## tetragonal CaPd₂Ge₂ (space group I4/mmm, tetragonal)
r2SCAN meta-GGA results
DOS within ~0.2 eV of E_F: 0.498 states/eV per atom
unscreened plasma energy averaged over polarisation directions: 5.452 eV
in-plane Drude plasma frequency: 5.278 eV
unscreened plasma frequency along c: 5.786 eV
direction-averaged ρλ: 11.12 10⁻¹⁶ Ω m²
ρ_0λ within the basal plane: 10.88 10⁻¹⁶ Ω m²

## hexagonal BiHBr₂ (space group P6₃/mmc, hexagonal)
CAM-B3LYP results
calculated E_g^dir: 3.917 eV

## rhombohedral La₂SeF₂Cl₂ (space group R3̄m, rhombohedral)
r2SCAN+D3(BJ) results
lattice parameter along the a axis: 4.193 Å
c-axis lattice parameter: 31.16 Å
density ρ: 4.889 g cm⁻³
avg. NN distance r_NN: 2.687 Å
shortest La nearest-neighbour distance: 2.421 Å
largest La–ligand distance in the first coordination shell: 2.421 Å

## orthorhombic Hf₂MoSi₆ (space group C222, orthorhombic)
AM05 results
DOS within ~0.2 eV of E_F: 0.240 states/eV per atom

## cubic Mg₄Cu₄Sn₃Sb (space group P4̄3m, cubic)
DFT (PBEsol) results
transverse wave speed c_T in a polycrystalline solid: 2.575 km s⁻¹
θ_D from elastic constants: 317.7 K

## trigonal InPbO₃ (space group P3̄1m, trigonal)
MACE-MPA-0 (machine-learned potential) results
remark: without LO-TO splitting
highest Γ-point phonon frequency: 488 cm^-1

## Hf2GaP (space group P63/mmc)
MACE-MPA-0 (machine-learned potential) results
cell volume per atom: 19.2 Å³/atom

## Sc3Ir2In (space group P4/mmm)
PET-OMAD-S (machine-learned potential) results
E_f: -0.85 eV per atom

## MoAlSi (space group Fdd2)
HSE12s+SOC results
cell volume per atom: 14.0 Å³/atom

## orthorhombic W₂Nb (space group Cmmm, orthorhombic)
HSE06 hybrid DFT results
DOS within ~0.2 eV of E_F: 0.367 states/eV per atom

## hexagonal ZrSi₂ (space group P6₄22, hexagonal), in the TaSi₂ lattice
DFT (PBEsol) results
electron-phonon resistivity at 300 K: 22.3 uOhm cm
expt.: unstrained ZrSi2 (Cmcm): resistivity 35 μΩ cm

## hexagonal MoN₂ (space group P6₃/mmc, hexagonal), P = 10 GPa
WC results
cell volume per atom: 9.1 Å³/atom